Computed values

Crystal, Symmetry, Method, Remark, Mixing enthalpy with respect to Pm-3n V3Sn and Pm-3n V3Al [meV/atom]
cubic V12Al3Sn, Fm-3, r2SCAN, doubtful: the cell and its end members may not have kept one structure, 4.870